{"formula": "AlSnO2", "sg": "P-3", "xc": "r2SCAN+rVV10", "remark": "without spin-orbit coupling", "calculated bandgap [eV]": 0.2}
{"formula": "Pr2Cd3Sb4", "sg": "P3m1", "xc": "r2SCAN+rVV10", "E_f [eV per atom]": -0.7}
{"formula": "CsRbSc6In6(NO2)2F40", "sg": "P-1", "xc": "DFT (r2SCAN)", "cell volume per atom [Å^3/atom]": 16}
{"formula": "stoiberite (Cu5V2O10)", "xc": "r2SCAN+U", "remark": "not an altermagnet", "spin polarisation of the current along its most favourable direction [%]": 0.00, "maximum altermagnetic splitting ΔE_max [eV]": 0.00, "mean altermagnetic spin-splitting energy ⟨ΔE⟩ [eV]": 0.000}
{"formula": "ScHf(CN2)2N", "sg": "P6_3/mmc", "xc": "r2SCAN+rVV10", "calculated density [g cm⁻³]": 4.39, "signed distance to the hull of all other phases (positive above) [meV atom⁻¹]": 143, "atomization energy per atom [eV per atom]": 6.51}
{"formula": "MgOs2O6", "sg": "P4_2/mnm", "case": "start: r²SCAN", "xc": "spin-polarised G0W0 from r2SCAN", "E(lowest empty d) − E_CBM (G0W0, r2SCAN starting point) [eV]": 0.00}
{"formula": "FrRb2As", "sg": "Fm-3m", "xc": "hybrid DFT (HSE06)", "calculated E_g (direct) [eV]": 1.04}
{"formula": "TlCoO2", "sg": "Cmc21", "case": "(100) surface", "xc": "DFT (r2SCAN)", "γ_surf [J/m2]": 0.4}
{"formula": "W2Si2O7", "sg": "C2/m", "xc": "r2SCAN+U", "maximum local magnetic moment [Bohr magnetons]": 1.53, "J_s [T]": 0.00, "energetic preference for ferromagnetism over the lowest-lying alternative ordering [meV per magnetic atom]": -19}
{"formula": "Ba4TiIr2O12", "sg": "P6_3mc", "xc": "hybrid DFT (HSE06)", "calculated E_g (direct) [eV]": 1.90}
{"formula": "W9Se13S17", "sg": "P1", "xc": "an optimally tuned hybrid (PBE-based, with a spin-orbit correction)", "excess of the minimum direct energy gap over E_g as predicted by the optimally tuned hybrid [eV]": 0.01}
{"formula": "Ni2GaAlS5", "sg": "Pmma", "xc": "r2SCAN+rVV10", "E_f [eV per atom]": -0.8}
{"formula": "CuNi9O10", "sg": "P-1", "xc": "hybrid DFT (HSE06)", "E_f [eV per atom]": -1.4}
{"formula": "YSn4Ta3O13", "sg": "P1", "xc": "DFT (r2SCAN)", "calculated density [g cm⁻³]": 6.95, "signed distance to the hull of all other phases (positive above) [meV atom⁻¹]": 56, "atomization energy per atom [eV per atom]": 6.25}
{"formula": "ZnMn3O4", "sg": "I-42m", "xc": "r2SCAN+U", "stabilization energy of the most stable spin configuration found, collinear or not, relative to the trial's own configuration [meV per magnetic atom]": 13.0, "noncollinear stabilization energy with the crystal structure held fixed [meV per magnetic atom]": 15.4, "angle between the closest noncollinear magnetic moments [degrees]": 119, "stabilisation energy of non-collinear magnetic order with respect to the lowest-energy collinear order [meV per magnetic atom]": 13.0, "energy gain of noncoplanar order over the lowest coplanar or collinear state [meV per magnetic atom]": 0.0, "stabilisation of the most favourable collinear or non-collinear magnetic structure with respect to FM [meV per magnetic atom]": 142}
{"formula": "Rb2BaTe2O8", "sg": "P-1", "xc": "DFT (r2SCAN)", "magnetization M [μ_B/atom]": 0.0}
{"formula": "Fe3GaC", "sg": "R-3m", "xc": "DFT (r2SCAN)", "bulk modulus B [GPa]": 159}
{"formula": "MnZn3", "sg": "P63/mmc", "xc": "DFT (r2SCAN)", "shear modulus μ [GPa]": 44, "modulus of elasticity in tension [GPa]": 114}
{"formula": "FeAl15C12", "sg": "R3m", "case": "double counting: fixed, bands: r2scan, kelvin: 600", "xc": "r2SCAN+DMFT at 600 K with a fixed double counting, paramagnetic", "DMFT gap in the paramagnetic phase [eV]": 0.0, "maximum persistent local magnetic moment along one axis in the paramagnetic state (DMFT) [Bohr magnetons]": 1.05, "max. local √⟨m_z²⟩ (DMFT) [Bohr magnetons]": 1.78}
{"formula": "YAuF6", "sg": "P4/mnc", "xc": "DFT (r2SCAN)", "calculated E_g (direct) [eV]": 2.83}
{"formula": "MnFe3PdB4", "sg": "P4_2mc", "xc": "DFT (r2SCAN)", "magnetization M [μ_B/atom]": 0.0}
{"formula": "V4Fe3Si", "sg": "Fmm2", "xc": "DFT (r2SCAN)", "calculated density [g cm⁻³]": 6.68, "signed distance to the hull of all other phases (positive above) [meV atom⁻¹]": 406, "atomization energy per atom [eV per atom]": 4.57, "DOS(E_F) [per eV per atom]": 0.81}
{"formula": "V2WO6", "sg": "P42/mnm", "xc": "r2SCAN+U", "shear modulus μ [GPa]": 99.7, "modulus of elasticity in tension [GPa]": 261}
{"formula": "ScMnB3C", "sg": "Pbam", "case": "double counting: fixed, bands: r2scan, kelvin: 600", "xc": "r2SCAN+DMFT at 600 K with a fixed double counting, paramagnetic", "DMFT gap in the paramagnetic phase [eV]": 0.0, "DMFT quasiparticle mass enhancement m*/m_b": 1.33, "DMFT electronic specific heat coefficient per formula unit [mJ/(mol K²)]": 5.7, "long-time μ_loc (DMFT) [Bohr magnetons]": 0.31, "max. local √⟨m_z²⟩ (DMFT) [Bohr magnetons]": 1.73}